Relaxed structures from a DFT study of these cases:
- a Zn vacancy near the interface of amorphous HfO2 on amorphous InGaZn4O7
- a Zn vacancy with added H near the interface of amorphous HfO2 on amorphous InGaZn4O7

They can include metastable forms and reference structures, such as a clean host or a free molecule. Learned potentials proposed many of the starting structures, and made any amorphous part.

A periodic cell (Ga11Hf40In11O157Zn43, charge +1, net moment 1 μB), relaxed in r2SCAN:
262
Lattice="11 0 0 0 11 0 0 0 26.5684" pbc="T T T"
O 4.39 8.605 0.182
O 10.954 7.084 0.541
O 2.964 6.465 0.704
In 1.498 2.454 0.895
O 6.786 8.931 0.917
O 9.745 9.454 0.881
Zn 7.337 7.06 1.076
Zn 0.206 10.725 1.064
O 6.185 5.497 1.305
Zn 5.881 1.763 1.48
O 1.317 4.422 1.535
Zn 2.878 8.32 1.523
O 5.172 10.94 1.535
O 1.868 9.902 1.611
In 8.006 10.472 1.565
O 10.885 1.504 2.039
Zn 4.432 5.918 1.992
Zn 3.346 0.003 2.224
Zn 10.204 7.871 2.187
O 7.793 1.388 2.284
O 2.638 1.794 2.534
Zn 5.544 9.097 2.487
O 5.383 3.214 2.625
O 8.923 4.033 2.614
Zn 6.946 4.298 2.66
O 8.452 7.147 2.73
Ga 9.308 2.268 2.764
O 4.303 7.715 2.924
Zn 1.481 5.06 3.322
O 3.465 5.329 3.628
O 7.074 9.878 3.599
O 0.113 6.419 3.663
Zn 0.976 1.729 3.765
In 3.749 3.118 3.827
O 10.225 9.057 3.988
In 9.094 5.579 4.071
O 3.997 10.456 4.06
Zn 8.188 8.495 4.301
Zn 5.801 0.04 4.508
O 9.905 1.744 4.507
O 1.721 3.401 4.532
O 2.17 8.277 4.536
O 7.151 4.757 4.599
Ga 3.597 6.981 4.589
Ga 0.403 7.837 4.82
Zn 10.076 10.813 4.811
O 5.089 1.873 5.021
O 1.224 0.204 5.131
Ga 2.693 9.947 5.181
Zn 6.425 3.2 5.389
O 8.271 7.088 5.597
O 10.021 4.8 5.851
O 4.945 7.218 5.892
Zn 6.546 6.02 6.04
Zn 9.507 2.908 6.1
Zn 1.024 4.495 6.056
O 2.302 5.981 6.151
O 9.022 10.398 6.389
O 6.011 10.662 6.544
O 0.146 7.792 6.641
Ga 1.146 1.204 6.723
O 5.305 4.304 6.681
Zn 4.683 1.249 6.793
O 7.729 2.291 6.774
O 3.173 9.392 6.91
O 0.306 2.78 7.031
Zn 5.214 8.844 7.022
Ga 7.668 0.409 7.078
Zn 3.932 5.508 7.11
In 9.346 6.375 7.264
O 2.854 1.102 7.392
Zn 1.988 7.533 7.544
Zn 10.251 9.323 7.51
O 0.459 10.858 7.852
O 7.381 5.595 7.958
In 6.481 3.64 8.365
O 5.188 1.971 8.512
Ga 2.586 10.434 8.477
O 3.524 6.702 8.605
O 10.48 5.428 8.731
O 9.389 8.001 8.744
O 6.146 8.308 8.813
O 7.703 0.162 8.942
Zn 0.285 3.671 8.919
O 2.196 3.926 9.129
Zn 3.222 2.298 9.173
O 1.941 8.772 9.21
O 4.185 10.291 9.511
Zn 5.74 0.418 9.559
Ga 0.166 0.583 9.579
In 7.964 9.174 9.631
In 6.322 6.379 9.713
Zn 4.159 8.354 9.723
O 10.28 2.15 9.79
O 1.972 0.679 9.868
O 5.2 4.616 9.875
In 3.256 5.369 10.244
O 7.444 3.351 10.286
Ga 9.936 6.211 10.279
Zn 8.166 1.564 10.444
O 10.286 10.216 10.43
O 8.111 6.377 10.908
In 0.891 8.885 10.973
O 3.814 2.195 11.094
O 4.598 7.02 11.117
O 6.38 0.99 11.278
Zn 5.646 2.949 11.35
O 10.267 4.575 11.381
O 0.02 7.119 11.435
In 3.518 0.112 11.587
Zn 8.303 4.456 11.608
Zn 10.57 2.667 11.698
O 7.916 9.309 11.673
O 2.319 4.915 12.092
O 4.923 9.616 12.108
Zn 9.363 10.575 12.124
Zn 2.491 2.892 12.235
O 1.755 10.214 12.245
O 9.039 1.526 12.283
Zn 8.054 7.601 12.609
O 2.558 7.739 12.601
Zn 0.445 5.51 12.681
Ga 4.729 7.961 12.807
Zn 6.458 10.686 12.755
O 0.885 2.098 12.941
O 5.236 3.928 13.086
O 6.292 7.079 13.437
O 8.242 4.171 13.527
O 3.982 0.767 13.577
Zn 3.609 4.95 13.586
O 1.759 7.51 13.639
O 9.392 6.855 13.827
O 10.183 9.997 13.76
Ga 8.331 2.332 13.86
Zn 6.476 5.097 13.948
Zn 1.028 10.95 13.87
O 6.67 1.631 14.021
Zn 10.722 8.188 14.235
O 2.964 3.153 14.301
O 7.168 9.654 14.304
O 0.002 4.55 14.45
Hf 4.892 2.235 14.649
O 4.408 8.375 14.721
Hf 1.103 2.871 14.917
Zn 3.985 10.353 14.909
O 9.425 1.644 15.19
O 3.186 5.838 15.194
O 2.099 9.749 15.166
Hf 9.31 5.392 15.281
Hf 8.766 10.391 15.338
O 7.297 5.972 15.528
Hf 6.523 7.933 15.488
O 1.058 1.027 15.573
Hf 2.553 7.724 15.784
O 5.142 3.929 15.944
O 0.562 7.587 15.917
O 8.453 8.448 16.145
O 4.743 0.88 16.174
O 8.269 3.869 16.201
O 10.41 9.928 16.424
O 7.629 0.51 16.564
O 1.783 3.535 16.751
Hf 3.418 4.755 16.921
O 5.805 9.264 16.912
O 5.545 6.741 16.995
Hf 1.346 10.531 16.996
Hf 8.78 2.17 17.198
O 9.734 6.089 17.152
Hf 6.623 4.82 17.315
Hf 10.116 8.091 17.402
O 2.871 9.07 17.389
O 3.01 6.597 17.637
Hf 5.905 0.207 17.683
O 2.051 0.98 18.13
O 10.204 3.584 18.115
O 10.245 1.037 18.19
Hf 4.559 8.097 18.151
O 7.237 2.942 18.277
O 4.821 4.431 18.423
Hf 0.917 2.509 18.54
O 0.319 9.457 18.612
O 7.637 5.882 18.773
O 8.78 8.712 18.879
O 7.536 0.382 19.014
O 4.881 9.988 19.015
O 5.131 1.605 19.229
O 2.261 4.012 19.233
Hf 9.504 5.205 19.206
O 0.322 6.871 19.307
Hf 9.384 10.676 19.547
O 5.596 7.482 19.814
Hf 4.185 3.353 20.035
Hf 7.2 2.062 20.301
Hf 1.685 5.677 20.313
Hf 7.645 7.76 20.268
Hf 1.092 8.82 20.341
O 8.61 3.707 20.393
O 0.602 2.106 20.521
O 2.402 10.372 20.521
Hf 4.358 0.072 20.561
O 2.728 7.553 20.579
O 9.001 1.191 20.813
O 10.87 4.746 20.807
O 8.955 6.488 20.945
O 10.886 10.389 21.037
O 3.297 1.778 21.122
O 5.874 3.492 21.092
O 3.557 5.058 21.223
O 8.35 9.558 21.252
O 6.159 0.583 21.44
Hf 9.969 2.805 21.608
Hf 4.665 7.409 21.661
Hf 1.568 0.787 21.806
O 4.672 9.493 21.882
O 10.976 8.007 22.022
O 6.681 8.031 22.143
O 1.376 5.941 22.381
O 5.723 5.914 22.647
Hf 10.12 5.976 22.565
O 7.852 2.555 22.655
Hf 6.543 10.084 22.717
Hf 9.866 9.851 22.809
O 10.85 1.212 22.936
O 1.751 3.315 23.012
Hf 6.545 4.09 22.971
O 1.656 9.74 22.968
Hf 3.004 4.719 23.196
O 10.278 3.995 23.25
O 8.221 5.489 23.426
O 3.537 7.256 23.36
Hf 1.523 7.747 23.466
O 8.276 10.869 23.554
O 4.643 3.493 23.664
O 8.869 8.193 23.713
O 2.382 1.02 23.751
Hf 7.067 7.097 24.075
O 5.723 0.591 24.221
Hf 0.553 2.489 24.507
O 10.956 6.73 24.474
O 6.03 8.894 24.506
Hf 7.759 1.49 24.665
O 10.784 9.642 24.691
Hf 4.069 1.885 24.87
O 2.469 5.659 24.928
O 7.198 3.572 24.975
Zn 9.138 4.109 24.951
Hf 1.847 10.449 24.955
O 9.549 2.072 25.107
O 5.58 6.116 25.256
O 2.164 8.44 25.276
Hf 3.89 7.164 25.505
O 2.405 2.887 25.635
Hf 9.854 8.083 25.638
O 3.659 0.015 25.754
O 10.982 4.092 25.779
O 8.177 7.012 25.876
O 0.827 0.848 26.053
Hf 5.548 10.17 26.081
O 7.298 0.335 26.293
Zn 5.91 4.38 26.252
O 5.141 2.565 26.395
Hf 1.113 5.591 26.48

A periodic cell (Ga11HHf40In11O157Zn43, charge +2, net moment 1 μB), relaxed in r2SCAN:
263
Lattice="11 0 0 0 11 0 0 0 26.5684" pbc="T T T"
O 4.4 8.609 0.217
O 10.968 7.094 0.527
O 2.975 6.476 0.721
In 1.544 2.445 0.896
O 6.806 8.943 0.913
O 9.761 9.474 0.857
Zn 7.353 7.07 1.07
Zn 0.241 10.722 1.064
O 6.192 5.511 1.297
Zn 5.896 1.772 1.496
O 1.337 4.412 1.533
Zn 2.895 8.318 1.565
In 8.023 10.489 1.557
O 5.184 10.948 1.556
O 1.875 9.893 1.684
O 10.925 1.505 2.039
Zn 4.453 5.941 2.009
Zn 10.207 7.898 2.153
Zn 3.363 0.002 2.257
O 7.837 1.406 2.273
O 2.681 1.81 2.542
O 8.981 4.073 2.55
Zn 5.565 9.081 2.48
Zn 7.004 4.321 2.618
Ga 9.35 2.308 2.723
O 5.454 3.213 2.677
O 8.47 7.171 2.721
O 4.335 7.71 2.98
Zn 1.508 5.061 3.311
O 3.486 5.33 3.636
O 0.15 6.439 3.626
O 7.071 9.889 3.589
Zn 1.012 1.753 3.758
In 3.783 3.14 3.841
O 10.24 9.094 3.949
In 9.146 5.6 4.04
O 3.979 10.464 4.103
Zn 8.188 8.517 4.299
Zn 5.794 0.019 4.512
O 9.929 1.813 4.487
O 1.748 3.414 4.538
O 7.238 4.758 4.56
O 2.209 8.246 4.589
Ga 3.638 6.937 4.66
Zn 10.056 10.881 4.691
Ga 0.416 7.87 4.759
O 5.103 1.853 5.016
O 1.204 0.212 5.124
Ga 2.667 9.948 5.198
Zn 6.439 3.204 5.286
O 8.298 7.106 5.584
O 10.086 4.842 5.833
Zn 6.584 6.002 5.998
O 4.968 7.226 5.985
Zn 9.507 2.967 6.078
Zn 1.089 4.513 6.063
O 2.444 5.927 6.235
O 8.88 10.436 6.186
O 5.343 4.337 6.539
O 0.172 7.835 6.587
O 5.946 10.664 6.584
Ga 1.086 1.219 6.706
Zn 4.622 1.263 6.763
O 7.726 2.315 6.761
Ga 7.616 0.439 7.041
O 0.307 2.821 7.039
O 3.077 9.393 6.963
Zn 5.204 8.851 7.078
In 9.388 6.393 7.248
Zn 10.087 9.375 7.23
O 2.796 1.114 7.393
Zn 4.072 5.573 7.36
Zn 2.037 7.534 7.411
O 0.273 10.912 7.792
O 7.474 5.548 7.928
In 6.445 3.621 8.26
O 5.14 1.96 8.498
Ga 2.535 10.475 8.471
O 9.408 8.126 8.602
O 10.51 5.446 8.732
O 3.361 6.996 8.764
H 0.571 8.893 8.818
O 7.688 0.187 8.907
Zn 0.264 3.656 8.909
O 6.192 8.328 8.871
Zn 3.212 2.324 9.18
O 4.986 4.868 9.246
O 1.469 8.887 9.186
O 2.142 3.912 9.294
Zn 5.702 0.389 9.503
Ga 0.061 0.571 9.546
O 4.084 10.267 9.513
In 6.41 6.336 9.646
In 8.042 9.216 9.648
O 1.875 0.675 9.84
O 10.172 2.149 9.774
Zn 4.446 8.402 9.971
In 3.196 5.482 10.257
Ga 9.97 6.101 10.323
Zn 8.111 1.62 10.407
O 7.198 3.387 10.354
O 10.212 10.236 10.497
O 8.146 6.349 10.886
O 3.814 2.144 11.107
O 4.726 6.81 11.194
In 0.763 8.922 11.214
O 6.369 0.853 11.26
O 10.224 4.529 11.411
O 0.05 7.063 11.435
In 3.51 0.079 11.596
Zn 5.665 2.707 11.572
Zn 8.241 4.425 11.624
Zn 10.546 2.618 11.682
O 7.891 9.251 11.686
O 4.859 9.416 11.911
Zn 2.428 2.926 12.126
O 2.291 4.923 12.117
Zn 9.207 10.62 12.168
O 8.97 1.565 12.275
O 1.759 10.258 12.306
Zn 8.075 7.552 12.607
O 2.598 7.685 12.594
Zn 0.406 5.477 12.735
Ga 4.748 7.847 12.842
Zn 6.29 10.622 12.801
O 0.873 2.1 12.914
O 5.232 3.924 13.09
O 4.279 0.582 13.529
O 8.252 4.194 13.543
O 6.342 7.054 13.486
Zn 3.589 4.889 13.603
O 1.784 7.534 13.63
O 10.157 9.978 13.731
O 9.428 6.813 13.818
Ga 8.357 2.363 13.903
Zn 0.976 10.925 13.925
O 6.678 1.724 14.022
Zn 6.477 5.069 13.989
O 2.993 3.019 14.232
Zn 10.652 8.196 14.338
O 7.127 9.675 14.314
O 0.005 4.512 14.474
Hf 4.902 2.218 14.698
O 4.411 8.325 14.713
Hf 1.128 2.839 14.899
Zn 3.998 10.312 14.98
O 9.438 1.6 15.192
O 3.152 5.784 15.207
O 2.109 9.732 15.179
Hf 9.318 5.37 15.306
Hf 8.747 10.388 15.343
Hf 6.529 7.91 15.514
O 1.061 1.008 15.576
O 7.312 5.949 15.57
Hf 2.56 7.693 15.795
O 0.573 7.561 15.932
O 5.136 3.91 15.954
O 8.465 8.429 16.119
O 4.721 0.864 16.2
O 8.286 3.829 16.19
O 10.417 9.899 16.403
O 7.616 0.509 16.558
O 1.808 3.502 16.722
O 5.791 9.261 16.909
Hf 3.416 4.741 16.966
O 5.537 6.736 17.002
Hf 1.349 10.518 17.017
Hf 8.789 2.149 17.221
O 9.742 6.079 17.169
Hf 6.636 4.805 17.34
Hf 10.126 8.077 17.431
O 2.875 9.059 17.397
O 3.008 6.591 17.65
Hf 5.909 0.203 17.705
O 2.066 0.973 18.124
O 10.213 3.57 18.12
O 10.272 1.018 18.178
Hf 4.562 8.09 18.169
O 7.256 2.95 18.291
O 4.845 4.427 18.436
Hf 0.932 2.505 18.534
O 0.316 9.458 18.621
O 7.643 5.872 18.774
O 8.768 8.715 18.861
O 7.563 0.403 19.002
O 4.904 9.979 19.03
O 5.146 1.6 19.231
O 2.286 4.031 19.186
Hf 9.509 5.196 19.217
O 0.331 6.884 19.299
Hf 9.399 10.669 19.556
O 5.613 7.481 19.823
Hf 4.198 3.355 20.051
Hf 7.218 2.064 20.321
Hf 1.699 5.684 20.304
Hf 7.656 7.771 20.282
O 8.625 3.71 20.404
Hf 1.111 8.826 20.352
O 0.627 2.114 20.513
O 2.416 10.38 20.507
Hf 4.37 0.075 20.568
O 2.749 7.557 20.565
O 9.024 1.195 20.813
O 10.891 4.747 20.799
O 8.968 6.492 20.943
O 10.907 10.401 21.039
O 3.312 1.783 21.122
O 5.887 3.495 21.097
O 3.555 5.044 21.221
O 8.38 9.558 21.236
O 6.175 0.581 21.441
Hf 9.995 2.808 21.609
Hf 4.678 7.425 21.671
Hf 1.584 0.789 21.807
O 4.671 9.506 21.897
O 10.989 8.017 22.018
O 6.69 8.056 22.153
O 1.387 5.953 22.374
O 5.739 5.925 22.637
Hf 10.134 5.981 22.567
O 7.856 2.557 22.652
Hf 6.533 10.102 22.747
Hf 9.873 9.859 22.804
O 10.868 1.222 22.935
O 1.687 9.744 22.949
O 1.756 3.328 23.017
Hf 6.557 4.101 22.976
O 10.283 4.003 23.246
Hf 3.01 4.731 23.203
O 8.231 5.499 23.431
O 3.544 7.249 23.36
Hf 1.532 7.755 23.469
O 8.283 10.876 23.552
O 2.411 1.028 23.741
O 4.653 3.507 23.669
O 8.874 8.208 23.711
Hf 7.074 7.106 24.078
O 5.729 0.597 24.22
Hf 0.564 2.501 24.513
O 10.961 6.74 24.462
O 6.017 8.896 24.521
Hf 7.774 1.5 24.666
O 10.813 9.639 24.67
Hf 4.085 1.896 24.876
O 2.477 5.673 24.94
Hf 1.868 10.46 24.937
O 7.207 3.576 24.975
Zn 9.147 4.123 24.955
O 9.563 2.079 25.109
O 5.586 6.123 25.251
O 2.192 8.457 25.271
Hf 3.9 7.178 25.519
O 2.417 2.897 25.629
Hf 9.865 8.094 25.628
O 3.668 0.026 25.765
O 10.99 4.106 25.771
O 8.189 7.02 25.871
O 0.851 0.847 26.051
Hf 5.552 10.177 26.1
Zn 5.912 4.389 26.247
O 7.297 0.35 26.293
O 5.144 2.577 26.413
Hf 1.126 5.592 26.49

A periodic cell (Ga11Hf40In11O157Zn43, charge +1, net moment 1 μB), relaxed in HSE06:
262
Lattice="11 0 0 0 11 0 0 0 26.5684" pbc="T T T"
O 4.391 8.607 0.164
O 10.951 7.084 0.53
O 2.96 6.474 0.689
In 1.501 2.457 0.89
O 6.784 8.931 0.912
O 9.743 9.458 0.88
Zn 7.34 7.054 1.069
Zn 0.21 10.732 1.06
O 6.175 5.496 1.302
Zn 5.889 1.758 1.464
O 1.323 4.423 1.515
Zn 2.88 8.331 1.5
In 8.002 10.465 1.546
O 5.163 10.94 1.521
O 1.869 9.91 1.611
O 10.896 1.52 2.03
Zn 4.425 5.941 1.986
Zn 3.341 0.015 2.232
Zn 10.199 7.861 2.184
O 7.818 1.372 2.258
O 2.638 1.809 2.523
Zn 5.545 9.108 2.482
O 5.392 3.195 2.627
O 8.916 4.028 2.631
Zn 6.935 4.307 2.667
O 8.455 7.133 2.731
Ga 9.313 2.268 2.753
O 4.293 7.73 2.922
Zn 1.486 5.063 3.301
O 3.471 5.337 3.624
O 7.068 9.876 3.595
O 0.11 6.413 3.671
Zn 0.978 1.741 3.765
In 3.753 3.121 3.807
O 10.227 9.053 3.993
In 9.088 5.574 4.078
O 3.985 10.463 4.068
Zn 8.194 8.488 4.289
Zn 5.789 0.039 4.518
O 9.912 1.746 4.492
O 1.734 3.412 4.515
O 7.147 4.757 4.6
Ga 3.597 6.988 4.583
O 2.167 8.276 4.555
Ga 0.4 7.83 4.822
Zn 10.077 10.816 4.814
O 5.07 1.894 5.025
O 1.228 0.214 5.138
Ga 2.687 9.948 5.187
Zn 6.419 3.207 5.415
O 8.271 7.082 5.599
O 10.012 4.804 5.853
O 4.939 7.217 5.889
Zn 1.019 4.494 6.038
Zn 6.548 6.017 6.042
Zn 9.512 2.904 6.093
O 2.299 5.978 6.155
O 9.013 10.415 6.383
O 6.008 10.673 6.544
O 0.137 7.792 6.638
Ga 1.147 1.199 6.734
O 5.314 4.322 6.705
Zn 4.674 1.261 6.796
O 7.731 2.29 6.774
O 3.176 9.403 6.914
O 0.315 2.78 7.024
Zn 5.207 8.849 7.021
Ga 7.662 0.415 7.082
Zn 3.932 5.531 7.111
In 9.335 6.377 7.27
O 2.85 1.094 7.403
Zn 10.236 9.326 7.496
Zn 1.973 7.527 7.551
O 0.443 10.864 7.85
O 7.382 5.593 7.975
In 6.467 3.652 8.383
O 5.189 1.979 8.513
Ga 2.592 10.43 8.488
O 3.503 6.698 8.626
O 10.468 5.436 8.731
O 9.357 8.019 8.718
O 6.141 8.298 8.819
O 7.692 0.148 8.939
Zn 0.287 3.678 8.915
Zn 3.213 2.285 9.19
O 2.195 3.918 9.171
O 1.929 8.778 9.21
O 4.179 10.284 9.529
Zn 5.727 0.425 9.563
Ga 0.165 0.577 9.575
In 7.947 9.171 9.627
In 6.33 6.379 9.719
Zn 4.162 8.345 9.733
O 10.291 2.146 9.791
O 1.966 0.668 9.864
O 5.203 4.631 9.879
O 7.43 3.345 10.291
In 3.267 5.364 10.251
Ga 9.942 6.194 10.291
Zn 8.155 1.56 10.446
O 10.291 10.219 10.434
O 8.117 6.369 10.903
In 0.88 8.891 10.962
O 3.812 2.161 11.107
O 4.625 7.018 11.122
O 6.382 0.982 11.279
Zn 5.64 2.923 11.37
O 10.261 4.568 11.379
O 0.038 7.116 11.419
In 3.503 0.093 11.605
Zn 8.301 4.45 11.607
Zn 10.56 2.651 11.696
O 7.921 9.295 11.659
O 2.331 4.912 12.092
O 4.912 9.613 12.123
Zn 9.36 10.56 12.126
Zn 2.498 2.893 12.237
O 1.741 10.204 12.237
O 9.03 1.517 12.286
Zn 8.059 7.593 12.606
O 2.592 7.687 12.62
Zn 0.442 5.488 12.676
Ga 4.753 7.956 12.81
Zn 6.436 10.695 12.768
O 0.886 2.119 12.94
O 5.235 3.922 13.101
O 6.303 7.075 13.449
O 8.24 4.162 13.529
O 4.003 0.753 13.584
Zn 3.6 4.934 13.603
O 1.799 7.538 13.634
O 9.4 6.84 13.827
O 10.171 9.994 13.771
Ga 8.326 2.327 13.86
Zn 1.029 10.923 13.877
O 6.667 1.633 14.026
Zn 6.484 5.089 13.961
O 2.965 3.136 14.308
Zn 10.69 8.19 14.274
O 7.176 9.659 14.311
O 10.997 4.542 14.459
Hf 4.889 2.232 14.656
O 4.419 8.365 14.727
Hf 1.1 2.862 14.913
Zn 3.997 10.349 14.929
O 9.41 1.645 15.196
O 3.168 5.833 15.204
O 2.111 9.751 15.179
Hf 9.307 5.387 15.292
Hf 8.766 10.397 15.35
O 7.303 5.973 15.539
Hf 6.531 7.936 15.494
O 1.047 1.021 15.568
Hf 2.563 7.726 15.792
O 0.571 7.602 15.928
O 5.134 3.934 15.951
O 8.467 8.448 16.14
O 4.75 0.882 16.183
O 8.262 3.874 16.211
O 10.41 9.931 16.431
O 7.632 0.513 16.579
O 1.776 3.531 16.747
Hf 3.409 4.753 16.926
O 5.813 9.267 16.915
O 5.558 6.749 17
Hf 1.347 10.53 16.995
Hf 8.775 2.176 17.204
O 9.741 6.094 17.161
Hf 6.616 4.822 17.319
Hf 10.121 8.095 17.409
O 2.881 9.069 17.392
O 3.025 6.602 17.635
Hf 5.909 0.209 17.689
O 2.04 0.984 18.122
O 10.203 3.584 18.108
O 10.235 1.046 18.198
Hf 4.57 8.102 18.15
O 7.236 2.944 18.281
O 4.816 4.429 18.423
Hf 0.913 2.512 18.535
O 0.321 9.463 18.611
O 7.636 5.882 18.777
O 8.783 8.716 18.881
O 7.535 0.385 19.023
O 4.888 9.99 19.015
O 5.132 1.602 19.234
O 2.265 4.017 19.217
Hf 9.489 5.191 19.21
O 0.349 6.896 19.322
Hf 9.383 10.679 19.55
O 5.603 7.493 19.819
Hf 4.183 3.352 20.034
Hf 7.198 2.058 20.308
Hf 1.69 5.681 20.311
Hf 7.651 7.763 20.268
Hf 1.094 8.816 20.337
O 8.613 3.7 20.39
O 0.605 2.109 20.518
O 2.407 10.369 20.522
Hf 4.36 0.072 20.559
O 2.733 7.552 20.588
O 9.001 1.19 20.817
O 10.871 4.75 20.793
O 8.964 6.488 20.933
O 10.888 10.385 21.035
O 3.296 1.772 21.113
O 5.872 3.492 21.089
O 3.546 5.043 21.217
O 8.356 9.556 21.25
O 6.155 0.58 21.44
Hf 9.972 2.797 21.605
Hf 4.67 7.426 21.662
Hf 1.567 0.782 21.797
O 4.678 9.498 21.884
O 10.976 8.01 22.023
O 6.686 8.036 22.14
O 1.373 5.944 22.374
O 7.842 2.557 22.647
O 5.72 5.922 22.643
Hf 10.127 5.971 22.551
Hf 6.546 10.088 22.72
Hf 9.865 9.845 22.804
O 10.858 1.222 22.927
O 1.756 3.329 23.029
Hf 6.544 4.098 22.962
O 1.654 9.742 22.961
O 10.275 3.999 23.234
Hf 3.008 4.73 23.191
O 8.22 5.499 23.41
O 3.532 7.248 23.353
Hf 1.519 7.749 23.46
O 8.279 10.871 23.548
O 2.38 1.024 23.74
O 4.642 3.504 23.662
O 8.864 8.207 23.718
Hf 7.07 7.102 24.072
O 5.73 0.594 24.215
Hf 0.559 2.489 24.504
O 10.953 6.735 24.463
O 6.032 8.898 24.495
Hf 7.757 1.493 24.653
O 10.793 9.634 24.682
Hf 4.067 1.888 24.862
Zn 9.142 4.105 24.934
O 2.468 5.666 24.923
Hf 1.85 10.454 24.939
O 7.199 3.576 24.958
O 9.547 2.08 25.093
O 5.58 6.127 25.248
O 2.17 8.445 25.26
Hf 3.888 7.168 25.493
O 2.409 2.876 25.64
Hf 9.856 8.085 25.631
O 3.665 0.017 25.729
O 10.988 4.094 25.765
O 8.182 7.013 25.869
O 0.832 0.849 26.042
Hf 5.549 10.172 26.075
Zn 5.91 4.384 26.238
O 7.297 0.333 26.281
O 5.147 2.564 26.378
Hf 1.112 5.593 26.467
